Calculated properties

Task: estimate the r2SCAN+rVV10 result for a surface Rh atom (bonded to 9 Rh, and to Cl of the adsorbate; level with the adsorbate-free surface's top heavy atom; one of 6 alike) beside the adsorbed product of the step TiCl3* → TiCl2* + Cl* (earlier: TiCl4 dissociates at its bond to Cl) on pristine Rh(111) (coverage 1.01 per nm²) (remark: the product may have lower forms).
Answer: min. Rh-Rh bond distance 2.62 angstrom, Rh-Rh bond length (max) 2.73 angstrom and Rh(surface)-Cl(adsorbate) bond distance 2.44 angstrom